DFT results

[PET-MAD, anharmonic (SCPH), on a structure that the potential relaxed and DFT didn't] cesium hexafluoroarsenate (CsAsF₆) [#148], temperature: 300: lowest static frequency in the superlattice at 300 K by SCPH in a learned potential = 17 cm⁻¹, static frequency of the softest mode that doubles the cell at 300 K by SCPH in a learned potential = 24 cm⁻¹, anharmonicity σ at 300 K by SCPH in a learned potential = 0.28, vibrational free energy at 300 K by SCPH in a learned potential = 9.1 meV per atom, temperature from which it is stable by SCPH in a learned potential = 0.0 K
[PET-OMat, anharmonic (SCPH) (on a structure that the potential relaxed and DFT didn't)] CaCu(CO3)2 [P-1], temperature: 300: lowest static frequency in the superlattice at 300 K by SCPH in a learned potential = 40 cm⁻¹, static frequency of the softest mode that doubles the cell at 300 K by SCPH in a learned potential = 46 cm⁻¹, static frequency of the lowest optical mode at Γ, if it's polar, at 300 K by SCPH in a learned potential = 40 cm⁻¹, anharmonicity σ at 300 K by SCPH in a learned potential = 0.26, vibrational free energy at 300 K by SCPH in a learned potential = 70.5 meV per atom, temperature from which it is stable by SCPH in a learned potential = 0.0 K
[PET-OMat, anharmonic (SCPH), on a structure that the potential relaxed and DFT didn't] UNpSe5 [P42mc], temperature: 300: lowest static frequency in the superlattice at 300 K by SCPH in a learned potential = 19 cm⁻¹, static frequency of the softest mode that doubles the cell at 300 K by SCPH in a learned potential = 19 cm⁻¹, anharmonicity σ at 300 K by SCPH in a learned potential = 0.25, vibrational free energy at 300 K by SCPH in a learned potential = -52.5 meV per atom, temperature from which it is stable by SCPH in a learned potential = 0.0 K
[PET-OMAD, anharmonic (SCPH), on a structure that the potential relaxed and DFT didn't] CsKPt₃Se₄ [#42], temperature: 300: lowest static frequency in the superlattice at 300 K by SCPH in a learned potential = 10 cm⁻¹, static frequency of the softest mode that doubles the cell at 300 K by SCPH in a learned potential = 10 cm⁻¹, static frequency of the lowest optical mode at Γ, if it's polar, at 300 K by SCPH in a learned potential = 46 cm⁻¹, anharmonicity σ at 300 K by SCPH in a learned potential = 0.23, vibrational free energy at 300 K by SCPH in a learned potential = -54.5 meV per atom, temperature from which it is stable by SCPH in a learned potential = 0.0 K
[PET-MAD, anharmonic (SCPH), on a structure that the potential relaxed and DFT didn't] NaBeN [#62], temperature: 300: lowest static frequency in the superlattice at 300 K by SCPH in a learned potential = 45 cm⁻¹, static frequency of the softest mode that doubles the cell at 300 K by SCPH in a learned potential = 45 cm⁻¹, anharmonicity σ, with zero-point motion, at 300 K by SCPH in a learned potential = 0.21, vibrational free energy at 300 K by SCPH in a learned potential = 63.6 meV per atom, temperature from which it is stable by SCPH in a learned potential = 0.0 K, anharmonicity σ, without zero-point motion, at 300 K by SCPH in a learned potential = 0.19
[PET-OMat, anharmonic (SCPH) (on a structure that the potential relaxed and DFT didn't)] Bi2Ni5O12 [C2/m], temperature: 300: lowest static frequency in the superlattice at 300 K by SCPH in a learned potential = 51 cm⁻¹, static frequency of the softest mode that doubles the cell at 300 K by SCPH in a learned potential = 56 cm⁻¹, anharmonicity σ at 300 K by SCPH in a learned potential = 0.25, vibrational free energy at 300 K by SCPH in a learned potential = 34.3 meV per atom, temperature from which it is stable by SCPH in a learned potential = 0.0 K
[PET-OMAD, anharmonic (SCPH) (on a structure that the potential relaxed and DFT didn't)] KBeH3 [Pnma], temperature: 300: lowest static frequency in the superlattice at 300 K by SCPH in a learned potential = -34 cm⁻¹, static frequency of the softest mode that doubles the cell at 300 K by SCPH in a learned potential = -20 cm⁻¹, anharmonicity σ at 300 K by SCPH in a learned potential = 0.41
[PET-OMat, anharmonic (SCPH), on a structure that the potential relaxed and DFT didn't] YCoNi₄ [#191], temperature: 300: lowest static frequency in the superlattice at 300 K by SCPH in a learned potential = 58 cm⁻¹, static frequency of the softest mode that doubles the cell at 300 K by SCPH in a learned potential = 59 cm⁻¹, anharmonicity σ, with zero-point motion, at 300 K by SCPH in a learned potential = 0.19, vibrational free energy at 300 K by SCPH in a learned potential = -15.0 meV per atom, temperature from which it is stable by SCPH in a learned potential = 0.0 K